According to r2SCAN + SOC, conduction electrons in LaO4Sb [P2_1/c] has a S (600 K, doping 1e+21 cm⁻³) of -34 uV/K. At the r2SCAN level, IrMgSiZn [P6_3mc] shows a visible light transmittance of a 10 nm film of 31 %.